Calculated properties

When the initial uptake of tetrakis(dimethylamido)hafnium after the inhibitor 3-hexyne (100 Pa; a layer with a one-molecule gap in each cell wherever it stays) on bare C54-TiSi2(001) versus amorphous HfO2 with 6.7 OH per nm² (precursor at 10 Pa) is calculated with transition-state theory on r2SCAN+rVV10 (no better than guessing on published processes) (remark: this method missed its lab check on sticking probabilities; first steps on ideal surfaces, not a film's selectivity; one patch of a glass that a learned potential made; the slab has a lower form; this approach missed its lab check on selectivity; uptake on TiSi2(001) is rough), the log10 of the uptake rate on TiSi2(001) over that on HfO2 (250 °C) is -5.9 and the log10 of the uptake rate on TiSi2(001) over that on HfO2 (350 °C) is -6.7.